| crystal | space group | functional | result |
|---|---|---|---|
| Zr5NbC5 | C2/m | r2SCAN | a-axis length 10.40 Å; unit cell dimension b 4.664 Å; lattice parameter c 6.608 Å; ρ_calc 6.649 g/cm^3; average nearest-neighbor distance ⟨dNN⟩ 2.275 Å; conventional-cell β 108.4 ° |
| Sr3Ni2O5 | Cmmm | r2SCAN | a-axis length 3.821 Å; unit cell dimension b 20.65 Å; lattice parameter c 3.446 Å; ρ_calc 5.620 g/cm^3; average nearest-neighbor distance ⟨dNN⟩ 2.089 Å |